| Crystal | Space group | System | Theory | Remark | Work function φ [eV] |
|---|---|---|---|---|---|
| tetragonal ordered Ta0.625Nb0.375 | P4/mmm | (1 1 0) face, slab thickness = 7.0 Å | DFT-HSE06 | - | 4.87 |
| monoclinic Zr3Ru2Si4 (zirconium ruthenium silicide) | C2/m | (0 1 0) face, slab thickness = 8.0 Å | DFT-HSE06 | - | 4.29 |
| V3Se4 | C2/m | (010) surface, 8.3 Å film | DFT-HSE06 | not the ground state; doubtful | 4.94 |
| tetragonal ordered Hf0.5Zr0.5TiAs | I4mm | (1 0 0) face, slab thickness = 7.5 Å | DFT-PBEsol | - | 3.82 |
| monoclinic Co-Pt-Ni-Al compound Co2PtNi3Al6 | P2/m | (1 0 0) face, slab thickness = 18.3 Å | DFT-HSE06 | doubtful | 4.75 |
| tetragonal Cr-Cu compound CrCu8 | I4/mmm | (1 0 0) face, slab thickness = 7.6 Å | DFT-PBEsol | - | 4.60 |
| Au8CuGe2 | C2/m | (010) surface, 16.0 Å film | DFT-PBEsol | - | 4.91 |
| monoclinic Ti-Pt-Zn compound TiPt2Zn2 | C2/m | (0 0 1) face, slab thickness = 13.3 Å | vdW-DF-C09 | - | 4.03 |
| tetragonal ZrTa2C3 (zirconium tantalum carbide) | I4/mmm | (0 0 1) face, slab thickness = 20.3 Å | DFT-r2SCAN | - | 3.62 |
| Zr6AuAg | I4/mmm | (100) surface, 4.5 Å film | DFT-HSE06 | - | 3.90 |
| Mg-Ag-Sn compound Mg8Ag6Sn | - | (10-11) surface slab, slab thickness of about 13 Å, indexed in the ordered cell, Ag atoms nearest the surface replaced with Pd | DFT-HSE06 | - | 3.90 |
| orthorhombic Ir-Ni-Ga compound Ir6NiGa5 | Immm | (0 0 1) face, slab thickness = 6.4 Å | DFT-HSE06 | doubtful | 5.13 |
| RuIr8 | I4/mmm | (110) surface, 17.2 Å film | DFT-PBEsol | - | 5.62 |
| YZrZn2 | P4/mmm | (110) surface, 7.2 Å film | r2SCAN+SOC | - | 3.65 |
| monoclinic Zr-Ga-Al compound ZrGa2Al3 | C2/c | (0 0 1) face, slab thickness = 15.6 Å | HSE12s | - | 4.04 |
| cubic CoNiZnGe (cobalt nickel zinc germanide) | F-43m | (1 1 0) face, slab thickness = 6.0 Å | DFT-HSE06 | - | 4.85 |
| hexagonal YAuSi (yttrium gold silicide) | P6_3mc | (11-20) face, slab thickness = 6.4 Å | HISS+SOC | - | 4.33 |
| rhombohedral Au-Cu-Sn compound AuCu5Sn6 | R-3 | (11-20) face, slab thickness = 10.8 Å | DFT-HSE06 | - | 4.43 |
| rhombohedral Y2BiTe (yttrium bismuth telluride) | R-3m | (11-20) face, slab thickness = 4.4 Å | DFT-PBEsol | - | 3.41 |
| hexagonal YNi6Ge6 (yttrium nickel germanide) | P6/mmm | (10-11) face, slab thickness = 7.7 Å | DFT-PBEsol | - | 4.67 |
| B19 NbPt | - | (1 0 0) face, slab thickness = 11.5 Å | DFT-r2SCAN | - | 4.68 |
| orthorhombic PtTe5 (platinum telluride) | Cmmm | (1 0 0) face, slab thickness = 8.2 Å | DFT-r2SCAN | - | 4.78 |
| triclinic Ag-In compound Ag13In2 | P-1 | (1 0 0) face, slab thickness = 9.9 Å | DFT-HSE06 | - | 4.10 |
| tetragonal V-Pd compound VPd7 | I4/mmm | (1 0 0) face, slab thickness = 7.7 Å | DFT-PBEsol | - | 5.03 |